{"formula": "OH-terminated α-cristobalite SiO2(101) with 4.9 single Si-OH groups per nm²", "case": "band of the Si-O stretch of O bonded to B and Si (mixed with the B-O stretch of O bonded to B and Si; the lower in wavenumber of 2 such; one mode per cell) at the reacting site after the step B-O-H* + Hf(NMe2)4 → B-O-Hf(NMe2)3* + HNMe2 (earlier: BCl3 binds at O-H and loses Cl as HCl, then H2O replaces the grafted group's Cl with OH, releasing HCl (twice)), in-plane cell area of 1.6 nm²", "xc": "r²SCAN+rVV10", "remark": "such values missed their lab check in r2SCAN+rVV10; the product may have lower forms", "harmonic wavenumber [cm-1]": 807, "harmonic wavenumber with D in place of H [cm-1]": 743}